DFT results

r2SCAN predicts that AuNi₂Si (I4/mcm, No. 140) has a phonon-limited basal-plane resistivity at room temperature of 22.31 μΩ cm, a phonon-limited electrical resistivity ρc at room temperature of 14.07 μΩ cm, a λep of 0.319 and an electron mean free path at room temperature of 6.291 nm.

LDA gives AgSnBi (F4̄3m, No. 216) a bulk modulus K of 71 GPa.

HSE06 gives Mo₄RuAlN₂ (P6̄m2, No. 187) (on the lattice of Ti4RuAlN2) a calculated band gap of 0.00 eV.

MACE-MPA-0 (machine-learned potential) gives Cu3Ir4Si2 (P-3m1) (remark: without LO-TO splitting) an ω_max(Γ) of 296 cm^-1.